First-principles data

With DFT-PBEsol, we obtain for the SnS-type monolayer SnGeSe2 with Ge and Se in the upper half and Sn and Se in the lower half (PE phase, fixed FE cell) (remark: not checked against measurements) an energy relative to the polar form of 53.96 meV per 4-atom cell. With r2SCAN+rVV10, we obtain for the SnS-type monolayer PbSnS2 with Sn and S in the upper half and Pb and S in the lower half (off-centring reoriented along the zigzag axis, fixed polar-form cell) (remark: not checked against measurements) an energy relative to the polar form of 23.56 meV per 4-atom cell. With HSE06 on r2SCAN+rVV10 geometries, we obtain for the SnS-type monolayer PbGeTe2 with Ge and Te in the upper half and Pb and Te in the lower half (PE phase, fixed FE cell) (remark: not checked against measurements) an energy relative to the polar form of 150.58 meV per 4-atom cell. Calculations on a single layer of SnS-type PbSnSeTe with Sn and Te in the upper sublayer and Pb and Se in the lower sublayer (PE phase, fixed FE cell) with DFT (LDA) (remark: not checked against measurements; it has no polar well) yield an energy relative to the polar form of 0.00 meV per 4-atom cell. With DFT-PBEsol, we obtain for an SnS-type monolayer of PbSnTe2 (Sn and Te above, Pb and Te below) (in a form with no polar shift, on the polar form's lattice) (remark: not checked against measurements; it has no polar well) an energy relative to the polar form of 0.00 meV per 4-atom cell. With r2SCAN+rVV10, we obtain for the SnS-type GeS monolayer (at -1% biaxial strain, in a form that is relaxed from a start with the two planes slid opposite ways, and the metals close together between the chalcogens, on the polar form's lattice) (remark: not checked against measurements; the gap closes away from the polar form, so it's sensitive to the k-mesh) an energy relative to the polar form of 63.32 meV per 4-atom cell. With HSE06 on r2SCAN+rVV10 geometries, we obtain for a Janus monolayer of SnS-type Si2SSe with the SiS half above and the SiSe half below (PE phase, fixed FE cell) (remark: not checked against measurements) an energy relative to the polar form of 1331.33 meV per 4-atom cell. With DFT (LDA), we obtain for a single layer of SnS-type PbSnSSe with Sn and S in the upper sublayer and Pb and Se in the lower sublayer (diagonal-polar structure, own optimized cell) (remark: not checked against measurements) an energy relative to the polar form of 5.85 meV per 4-atom cell. Calculations on a Janus monolayer of SnS-type Si2SeTe with the SiSe half above and the SiTe half below (in a form that is relaxed from a start with the two planes slid opposite ways, and the metals close together between the chalcogens, on the polar form's lattice) with DFT (LDA) (remark: not checked against measurements; rough, as the gap is nearly or fully closed; the gap closes away from the polar form, so it's sensitive to the k-mesh; the gap closes, so it's sensitive to the k-mesh) yield an energy relative to the polar form of -603.08 meV per 4-atom cell.